Calculated properties

With r²SCAN, we obtain for an In atom (bonded to 5 O; 3.38 Å from the defect) at an O vacancy with one H 2.1 Å away (charge -1; as H on metal; the missing O was bonded to 2 In and 1 Ga; the metals nearest to the vacant site are Ga at 1.6 Å, In at 2.0 Å, In at 2.2 Å, In at 3.7 Å and Ga at 3.7 Å) in amorphous In-Ga-O with In:Ga = 1:1 (remark: such values missed their lab check, which had only other elements; a learned potential made the glass; it may ionize in a larger cell; metals trap two of the electrons, and in HSE06 such forms are almost never as stable as charge +1) a quadrupole coupling C_Q of ¹¹⁵In of 176 MHz and a field-gradient asymmetry η of 0.64.

Calculations on an In atom (with a share of the trapped electrons; neighbours O at 2.06, 2.12, 2.36 and 2.36 Å; nearest metal Ga at 2.60 Å; 3.05 Å from the defect) at interstitial H (charge -1; as a hydroxyl; nearest metals Ga at 2.5 Å, Ga at 2.6 Å, In at 2.8 Å, In at 3.0 Å and In at 3.1 Å) in amorphous In-Ga-O with In:Ga = 1:2 with r²SCAN (remark: such values missed their lab check, which had only other elements; a learned potential made the glass; metals trap two of the electrons, and in HSE06 such forms are almost never as stable as charge +1; includes a lasting rearrangement of the glass) yield a quadrupole coupling C_Q of ¹¹⁵In of -416 MHz and a field-gradient asymmetry η of 0.85.

Calculations on an In atom (bonded to 5 O at 2.06 to 2.16 Å) (the lower in coupling of 2 such) in amorphous In-Ga-O with In:Ga = 3:1 (pristine, quenched model 7) with r2SCAN with semicore states (remark: such values missed their lab check, which had only other elements; a learned potential made the glass) yield a quadrupole coupling C_Q of ¹¹⁵In of 192 MHz.

With LAK on r2SCAN geometries, we obtain for an In atom (bonded to 6 O at 2.01 to 2.56 Å) in amorphous oxide with a metal composition of In:Ga:Zn = 10:1:1 (pristine, quenched model 7) (remark: such values missed their lab check, which had only other elements; a learned potential made the glass) a quadrupole coupling C_Q of ¹¹⁵In of -335 MHz.

Calculations on an In atom (bonded to 6 O at 2.13 to 2.23 Å) in amorphous In-Zn-O with In:Zn = 1:2 (pristine, quenched model 7) with r2SCAN with semicore states (remark: such values missed their lab check, which had only other elements; a learned potential made the glass) yield a quadrupole coupling C_Q of ¹¹⁵In of 82 MHz.

Calculations on an In atom (bonded to 5 O; 3.25 Å from the defect) at an O vacancy holding one H (charge -1; as H on metal; the missing O was bonded to 1 In and 2 Ga; nearest metals In at 1.7 Å, Ga at 1.9 Å, Ga at 2.4 Å, In at 3.2 Å and Ga at 3.4 Å) in amorphous In-Ga-O with In:Ga = 2:1 with LAK on r2SCAN geometries (remark: such values missed their lab check, which had only other elements; a learned potential made the glass; it may ionize in a larger cell; metals trap two of the electrons, and in HSE06 such forms are almost never as stable as charge +1) yield a quadrupole coupling C_Q of ¹¹⁵In of -173 MHz.

With HSE06 on r2SCAN geometries, we obtain for an In atom (bonded to 5 O; 3.69 Å from the defect) at an O vacancy holding two H (charge +2; as one H on metal and a hydroxyl; the missing O was bonded to 3 In and 1 Ga; nearest metals In at 2.1 Å, In at 2.2 Å, Ga at 2.4 Å, In at 2.4 Å and Ga at 3.7 Å) in amorphous oxide with a metal composition of In:Ga:Zn = 3:2:1 (remark: such values missed their lab check, which had only other elements; a learned potential made the glass) a quadrupole coupling C_Q of ¹¹⁵In of 332 MHz.

Calculations on an In atom (bonded to 5 O at 2.06 to 2.19 Å) in amorphous In-Zn-O with In:Zn = 1:1 (pristine, quenched model 7) with LAK on r2SCAN geometries (remark: such values missed their lab check, which had only other elements; a learned potential made the glass; the sign means little, as η is near 1) yield a quadrupole coupling C_Q of ¹¹⁵In of -76 MHz.

Calculations on an In atom (bonded to 5 O; 3.27 Å from the defect) at interstitial H (charge -1; as H on metal; nearest metals In at 1.9 Å, In at 1.9 Å, In at 3.1 Å, In at 3.3 Å and Zn at 3.4 Å) in amorphous In-Zn-O with In:Zn = 5:1 with LAK on r2SCAN geometries (remark: such values missed their lab check, which had only other elements; a learned potential made the glass; usually not the lowest form at this charge) yield a quadrupole coupling C_Q of ¹¹⁵In of 194 MHz.

Calculations on an In atom (bonded to 6 O; 2.49 Å from the defect) at interstitial H (charge +1; as a hydroxyl; nearest metals Ga at 2.3 Å, In at 2.5 Å, Zn at 2.5 Å, In at 2.8 Å and In at 3.4 Å) in InGaZnO4 in the amorphous phase with r²SCAN (remark: such values missed their lab check, which had only other elements; a learned potential made the glass; includes a lasting rearrangement of the glass; the sign means little, as η is near 1) yield a quadrupole coupling C_Q of ¹¹⁵In of 239 MHz and a field-gradient asymmetry η of 0.92.

With LAK on r2SCAN geometries, we obtain for an In atom (bonded to 5 O; 3.22 Å from the defect) at two interstitial H from a split H2 (charge 0; as one H on metal and a hydroxyl; the metals nearest to either H are Zn at 1.6 Å, Zn at 2.4 Å, In at 2.5 Å, Zn at 2.6 Å and In at 2.7 Å) in amorphous In-Zn-O with In:Zn = 2:1 (remark: such values missed their lab check, which had only other elements; a learned potential made the glass) a quadrupole coupling C_Q of ¹¹⁵In of 207 MHz.

Calculations on an In atom (bonded to 6 O; 3.56 Å from the defect) at an O vacancy (charge +2; the missing O was bonded to 3 In and 1 Ga; nearest metals In at 2.2 Å, In at 2.3 Å, Ga at 2.4 Å, In at 2.5 Å and In at 3.3 Å) in amorphous In-Ga-Zn oxide (In:Ga:Zn = 2:1:1) with r²SCAN (remark: such values missed their lab check, which had only other elements; a learned potential made the glass; the sign means little, as η is near 1) yield a quadrupole coupling C_Q of ¹¹⁵In of 223 MHz and a field-gradient asymmetry η of 0.94.

Calculations on an In atom (neighbours O at 2.07, 2.07, 2.12, 2.13 and 2.19 Å; nearest metal Zn at 2.92 Å; 2.51 Å from the defect) at interstitial H (charge +1; as a hydroxyl; nearest metals Ga at 2.5 Å, In at 2.5 Å, Ga at 2.8 Å, Zn at 2.9 Å and In at 2.9 Å) in amorphous In-Ga-Zn oxide (In:Ga:Zn = 2:1:3) with LAK on r2SCAN geometries (remark: such values missed their lab check, which had only other elements; a learned potential made the glass) yield a quadrupole coupling C_Q of ¹¹⁵In of 267 MHz and a field-gradient asymmetry η of 0.19.

With LAK on r2SCAN geometries, we obtain for an In atom (bonded to 5 O at 2.05 to 2.21 Å) in amorphous oxide with a metal composition of In:Ga:Zn = 5:1:3 (pristine, quenched model 6) (remark: such values missed their lab check, which had only other elements; a learned potential made the glass) a quadrupole coupling C_Q of ¹¹⁵In of -175 MHz.

Calculations on an In atom (neighbours O at 2.06, 2.15, 2.23, 2.23 and 2.39 Å; H at 1.83 Å; nearest metal Zn at 3.03 Å; 1.83 Å from the defect) at interstitial H (charge -1; as H on metal; nearest metals In at 1.8 Å, In at 2.1 Å, Zn at 2.2 Å, Zn at 2.4 Å and Zn at 3.2 Å) in amorphous oxide with a metal composition of In:Ga:Zn = 1:1:4 with HSE06 on r2SCAN geometries (remark: such values missed their lab check, which had only other elements; a learned potential made the glass; usually not the lowest form at this charge; the sign means little, as η is near 1) yield a quadrupole coupling C_Q of ¹¹⁵In of -302 MHz and a field-gradient asymmetry η of 0.90.

Calculations on an In atom (bonded to 5 O; 3.67 Å from the defect) at an O vacancy holding one H (charge -1; as H on metal; the missing O was bonded to 3 In and 1 Zn; nearest metals Zn at 1.8 Å, In at 1.9 Å, Zn at 2.0 Å, In at 2.8 Å and In at 3.7 Å) in amorphous In-Zn-O with In:Zn = 1:3 with HSE06 on r2SCAN geometries (remark: such values missed their lab check, which had only other elements; a learned potential made the glass; it may ionize in a larger cell; metals trap two of the electrons, and in HSE06 such forms are almost never as stable as charge +1; includes a lasting rearrangement of the glass) yield a quadrupole coupling C_Q of ¹¹⁵In of 203 MHz.

With HSE06 on r2SCAN geometries, we obtain for an In atom (bonded to 6 O; 2.87 Å from the defect) at interstitial H (charge +1; as a hydroxyl; nearest metals Ga at 2.5 Å, In at 2.6 Å, Ga at 2.7 Å, In at 2.9 Å and Ga at 2.9 Å) in amorphous oxide with a metal composition of In:Ga:Zn = 2:3:1 (remark: such values missed their lab check, which had only other elements; a learned potential made the glass) a quadrupole coupling C_Q of ¹¹⁵In of 175 MHz.

Calculations on an In atom (with a share of the trapped electrons; neighbours O at 2.11, 2.16, 2.20 and 2.21 Å; nearest metal In at 2.71 Å; 2.74 Å from the defect) at interstitial H (charge -1; as a hydroxyl; nearest metals Zn at 2.4 Å, Zn at 2.7 Å, In at 2.7 Å, In at 2.9 Å and In at 2.9 Å) in amorphous In-Ga-Zn oxide (In:Ga:Zn = 3:1:1) with LAK on r2SCAN geometries (remark: such values missed their lab check, which had only other elements; a learned potential made the glass; metals trap two of the electrons, and in HSE06 such forms are almost never as stable as charge +1; includes a lasting rearrangement of the glass) yield a quadrupole coupling C_Q of ¹¹⁵In of 375 MHz and a field-gradient asymmetry η of 0.68.

With LAK on r2SCAN geometries, we obtain for an In atom (bonded to 5 O; 3.03 Å from the defect) at an O vacancy with one H 2.1 Å away (charge -1; as H on metal; the missing O was bonded to 3 In; the metals nearest to the vacant site are In at 1.6 Å, In at 1.8 Å, In at 2.1 Å, In at 3.6 Å and In at 3.8 Å) in In2O3 in the amorphous phase (remark: such values missed their lab check, which had only other elements; a learned potential made the glass; it may ionize in a larger cell; metals trap two of the electrons, and in HSE06 such forms are almost never as stable as charge +1) a quadrupole coupling C_Q of ¹¹⁵In of -190 MHz.

Calculations on an In atom (neighbours O at 2.06, 2.09, 2.20 and 2.28 Å; H at 1.78 Å; nearest metal Ga at 3.04 Å; 1.78 Å from the defect) at an O vacancy with one H 3.9 Å away (charge -1; as H on metal; the missing O was bonded to 1 In and 2 Ga; the metals nearest to the vacant site are In at 1.4 Å, Ga at 1.7 Å, Zn at 2.2 Å, Ga at 2.8 Å and Zn at 3.6 Å) in amorphous oxide with a metal composition of In:Ga:Zn = 1:2:1 with LAK on r2SCAN geometries (remark: such values missed their lab check, which had only other elements; a learned potential made the glass; metals trap two of the electrons, and in HSE06 such forms are almost never as stable as charge +1) yield a quadrupole coupling C_Q of ¹¹⁵In of -341 MHz and a field-gradient asymmetry η of 0.86.

Calculations on an In atom (bonded to 5 O; 2.78 Å from the defect) at an O vacancy holding one H (charge +1; as H on metal; the missing O was bonded to 1 In and 3 Zn; nearest metals Zn at 1.9 Å, Zn at 2.3 Å, Zn at 2.5 Å, In at 2.8 Å and Zn at 3.8 Å) in amorphous In-Ga-Zn oxide (In:Ga:Zn = 2:1:2) with LAK on r2SCAN geometries (remark: such values missed their lab check, which had only other elements; a learned potential made the glass; the sign means little, as η is near 1) yield a quadrupole coupling C_Q of ¹¹⁵In of 324 MHz.

Calculations on an In atom (bonded to 5 O; 3.89 Å from the defect) at an O vacancy holding one H (charge -1; as H on metal; the missing O was bonded to 4 In; nearest metals In at 1.9 Å, In at 1.9 Å, In at 2.2 Å, In at 2.7 Å and In at 3.9 Å) in amorphous oxide with a metal composition of In:Ga:Zn = 4:1:1 with r²SCAN (remark: such values missed their lab check, which had only other elements; a learned potential made the glass; it may ionize in a larger cell; metals trap two of the electrons, and in HSE06 such forms are almost never as stable as charge +1) yield a quadrupole coupling C_Q of ¹¹⁵In of 376 MHz and a field-gradient asymmetry η of 0.12.

Calculations on an In atom (bonded to 5 O at 2.04 to 2.23 Å) in amorphous In-Ga oxide (In:Ga = 1:5) (defect-free, quenched sample 5) with LAK on r2SCAN geometries (remark: such values missed their lab check, which had only other elements; a learned potential made the glass) yield a quadrupole coupling C_Q of ¹¹⁵In of 310 MHz.

Calculations on an In atom (bonded to 6 O at 2.16 to 2.47 Å) in amorphous oxide with a metal composition of In:Ga:Zn = 1:4:1 (pristine, quenched model 4) with LAK on r2SCAN geometries (remark: such values missed their lab check, which had only other elements; a learned potential made the glass) yield a quadrupole coupling C_Q of ¹¹⁵In of 249 MHz.